Calculated properties

DFT-HSE06 predicts that Br2ClCuLi2 [P3m1] has a computed minimum direct band gap of 4.050 eV. DFT (LDA) gives MoS8Sn2W [Pmm2] (-4.5% equibiaxial strain in (100)) a density of electronic states g(E) within roughly 0.4 eV on either side of the Fermi level of 0.357 states/eV per atom. LAK gives O7Pb3Zr2 [I4/mmm] a computed band gap Eg of 2.65 eV. DFT-PBE predicts that TiMoCoAl [F-43m] has a unit-cell parameter a of 6.145 angstrom, a ρ of 6.577 g cm⁻³ and a ⟨dNN⟩ of 2.661 angstrom. HSE06@PBE gives N8Si3Sn3 [Pm] (+1.2% equibiaxial strain in (010)) a computed band gap Eg of 2.64 eV. RPBE predicts that Fe2PdPt [Pmmm] has a net spin moment of 1.71 Bohr magnetons per atom. DFT-PBE gives AgF6Ge [P-1] a ΔHf of -1.89 eV per atom. SevenNet-l3i5 (machine-learned potential) gives LaScAl2O6 [I-42m] (remark: without LO-TO splitting) a highest Γ-point phonon frequency of 726 1/cm.